When a Si dangling bond (backed by three Si) with added H near the interface of HfSiO4 on Si(001) (0.7 Å into the Si from interface 1, the upper (001) face of Si against HfSiO4) is calculated with r2SCAN (remark: one site in one model; this method missed its lab check), the equilibrium Si-H bond length, charge state 0 is 1.484 Å, the silicon–hydrogen harmonic stretching wavenumber, charge state 0 is 2224 cm⁻¹, the anharmonic Si-H stretch vibration wavenumber, q = 0 is 2161 cm⁻¹, the harmonic ω(Si-D) at charge state 0 is 1600 cm⁻¹ and the Si-D stretch frequency including anharmonicity, defect charge 0 is 1567 cm⁻¹.